DFT results

formula; space group; case; functional; remark; result
2×1 reconstruction of the Si₀.₅Ge₀.₅ (100) surface terminated with one chlorine per dimerized atom; -; reaction AsH3 → AsH2* + H*, cell footprint 1.22 nm²; ωB97M-V//r2SCAN+rVV10; "not checked against measurements; one random arrangement of the alloy"; reaction energy (from the separated reactants to the adsorbed products) 0.14 eV
C15 Al2Sc; Fd-3m; -; r²SCAN; not checked against measurements; "ballistic conductance per area (across the (001) plane) 0.529 ×10¹⁵ S/m²; ballistic conductance per area (across the (110) plane) 0.544 ×10¹⁵ S/m²; ballistic conductance per area (across the (111) plane) 0.544 ×10¹⁵ S/m²; ballistic conductance per area (mean over all planes) 0.543 ×10¹⁵ S/m²"
short-circuited Cu(111)/ZrO₂(111)/Cu(111) capacitor with the film in the ferroelectric Pca2_1 phase; -; 6 cation planes thick, fcc Cu strained to fit the film, abrupt single-domain model, polarization counted from cubic fluorite, at the interface that the polarization points away from; r2SCAN+rVV10; "not checked against measurements; the electrode is strained by up to 5.3%"; "distance from the film's outermost cations to the electrode's first plane 2.97 Å; buckling of the electrode's first plane 0.40 Å; Bader charge of the nearer half of the electrode 1.17 e/nm²; mean Bader charge of the film's outermost O -1.29 e; greatest height of the film's O beyond its outermost cations 1.22 Å"
niobium at the coincidence-lattice interface between the (110) face of Mo and the (001) face of TiN; -; interfacial solute density of one atom per 0.84 nm², 12:10 surface cells in coincidence at 26.2°, TiN side strained by -1.9% and -4.1%; PBEsol; "the same calculation in r2SCAN missed its lab check; an idealized interface, with no sites tried inside the TiN; the fracture surfaces are metastable"; Rice-Wang change in the work of separation per solute atom (negative if embrittling) (solute on the Mo fracture surface) 0.01 eV
ZnO(101̄0) (wurtzite, P6_3mc, bare surface); -; ligand transfer O* + CCl4 → O-CCl3* + Cl*, which hands Cl to a top Zn atom (originally bonded to 3 O), simulation cell with a 1.34 nm² cross-section parallel to the surface; r2SCAN+rVV10; "not checked against measurements; other bonds change too"; reaction energy (from the separated reactants to the product) -3.44 eV
molecular O₂ at an interstitial site in a-InGaZnO₄ with a reduced density of 5.24 g/cm³; -; at the edge of a void, where it stays an S = 1 O₂ molecule at net charge 0, neither O attached to a metal, electron chemical potential at the CBM, O₂ gas reservoir; DD-PBE0; "a learned potential made the glass; not checked against measurements, and a related check on crystals missed; without dispersion; one site in one model; includes a lasting rearrangement of the glass"; "formation energy (charge -1) -0.90 eV; formation energy (charge -2) -1.45 eV"
Σ35 (513)[11-2] symmetric tilt grain boundary in bcc Mo; -; -; r²SCAN; -; radius of the largest interstitial hole, to the nearest nucleus 2.20 Å
surface reaction CH₃C(O)O* + O* ⟶ CH₂C(O)O* + OH* on the Ru(0001) slab; -; -; harmonic transition-state theory on optB88-vdW//rev-vdW-DF2; "the same calculation in rev-vdW-DF2 missed its lab check on barriers; the barrier may be too low, as DFT didn't follow the whole path"; "log10 of the forward rate constant in s⁻¹ (200 °C, per site at unit coverages) -7.0; log10 of the forward rate constant in s⁻¹ (300 °C, per site at unit coverages) -3.6; log10 of the forward rate constant in s⁻¹ (400 °C, per site at unit coverages) -1.2; log10 of the backward rate constant in s⁻¹ (300 °C, per site at unit coverages) 4.6"